Calculated properties

| crystal | symmetry | theory | lattice constant a [Å] | lattice constant c [Å] |
|---|---|---|---|---|
| PbMnI4 | R-3m | PBE+D3(BJ) | 4.261 | 41.83 |